DFT results

r2SCAN run on Pt5Au4 (I4/mmm), (301) surface finished: E_surf = 1.3 J m-2
Boltzmann equation in r2SCAN run on AgZn2GaSe4 (I-42m) finished: Wigner coherence term as a fraction of the total lattice thermal conductivity at 300 K (r2SCAN, Boltzmann transport) = 3.89 %, highest-to-lowest directional ratio of lattice thermal conductivity κl at 300 K obtained by solving the BTE with r2SCAN force constants = 1.03, smallest principal value of the lattice thermal conductivity tensor at 300 K from the Boltzmann transport equation with r²SCAN = 3.05 W m⁻¹ K⁻¹, average frequency-normalised phonon linewidth at 300 K (Boltzmann transport, r2SCAN) = 2.13 %, κl,avg at T = 300 K (r²SCAN) = 3.1 W m⁻¹ K⁻¹